crystal & space group & system & functional & result \\
\hline
rhombohedral Gd₃CrO₆ & #148 & - & r2SCAN+U & magnetic moment per atom 0.0 μB per atom \\
orthorhombic NaCdI₃ & #69 & - & hybrid DFT (HSE06) & calculated minimum direct band gap 4.16 eV; ρ_calc 2.64 g/cm3; energy relative to competing phases 51 meV/atom \\
orthorhombic Sr₅Rh₈Ge₅ & #38 & non-spin-polarized & DFT (r2SCAN) & ρ_calc 7.83 g/cm3; cohesive energy 4.59 eV atom⁻¹; density of states at the Fermi level 0.55 per eV per atom \\
monoclinic CaYCrO₄ & #7 & - & r2SCAN+U & magnetic moment per atom 0.0 μB per atom \\
tetragonal Rb₂LuBr₄Cl & #123 & - & DFT-PBE & volume per atom 41 Å3/atom \\
orthorhombic Cr₃GeN & #63 & - & DFT (r2SCAN) & magnetic moment per atom 0.0 μB per atom \\
cubic WSBr & #216 & - & r2SCAN+D4 & E_f -0.7 eV atom⁻¹ \\
orthorhombic CePtSn & #36 & - & DFT (r2SCAN) & ρ_calc 10.51 g/cm3; energy relative to competing phases 53 meV/atom; cohesive energy 5.37 eV atom⁻¹; density of states at the Fermi level 0.52 per eV per atom \\
KCu3Co4O12 & Im-3 & - & DFT (r2SCAN) & E_f -1.0 eV atom⁻¹ \\
CaCdB2O5 & Pc & - & hybrid DFT (HSE06) & calculated band gap Eg 4.9 eV \\
monoclinic Ba₅Mn₆C₂P₆ & #8 & - & DFT (r2SCAN) & ρ_calc 4.63 g/cm3; energy relative to competing phases 54 meV/atom; cohesive energy 4.27 eV atom⁻¹; density of states at the Fermi level 0.16 per eV per atom \\
hexagonal AlTcI₃Cl₄ & #186 & - & r2SCAN+rVV10 & max. atomic moment 1.98 μ_B; magnetisation μ0M 0.00 T \\
hexagonal TaNbH₂Se₄ & #187 & - & r2SCAN+rVV10 & ρ_calc 7.23 g/cm3; energy relative to competing phases -1 meV/atom; cohesive energy 4.70 eV atom⁻¹ \\
Cs3FeO(PO4) & Cc & - & r2SCAN+U & volume per atom 22 Å3/atom \\
hexagonal Be₄TiN₄ & #186 & - & DFT-PBE & magnetic moment per atom 0.0 μB per atom \\
CoMoCl6 & C2 & - & r2SCAN+U & calculated band gap Eg 0.9 eV \\
tetragonal ZrPSe & #129 & - & DFT (r2SCAN) & E_f -1.3 eV atom⁻¹ \\
orthorhombic KCu₅S₃ & #51 & - & r2SCAN+rVV10 & ρ_calc 4.88 g/cm3; cohesive energy 3.87 eV atom⁻¹ \\
trigonal Mn₃(CO₃)₂Br₂ & #147 & - & DFT-PBE & volume per atom 20 Å3/atom \\
cubic Fe₃GeH & #221 & - & DFT (r2SCAN) & max. atomic moment 2.47 μ_B; magnetisation μ0M 1.79 T; absolute DOS spin polarization at EF 41 %; energy of the lowest non-ferromagnetic order relative to the ferromagnetic state 31 meV per magnetic atom \\
tetragonal Zr₃Fe₄Ge₄ & #139 & - & DFT (r2SCAN) & calculated band gap Eg 0.0 eV \\
orthorhombic CaLuNi₃Si₅ & #46 & - & DFT-PBE & volume per atom 15 Å3/atom \\
cubic TlSbF₆ & #225 & - & DFT (r2SCAN) & ρ_calc 3.57 g/cm3; energy relative to competing phases 35 meV/atom; cohesive energy 3.68 eV atom⁻¹ \\
cubic Cs₂FeBr₆ & #225 & - & r2SCAN+U & E_f -1.2 eV atom⁻¹ \\